DFT results

Crystal & Space group & System & Method & Calculated band gap [eV] \\
\hline
ordered CdSe0.375Te0.625 & Pm & -3.6% axial strain in the [010] direction & HSE03 & 0.8 \\
W2Hf3C5 & I-4m2 & - & LDA & 0.0 \\
molybdenum ditelluride & - & 2D form & LDA & 1.2 \\
ordered In0.2Al0.8P & R3m & -3% axial strain in the [0001] direction & HSE06 & 1.9 \\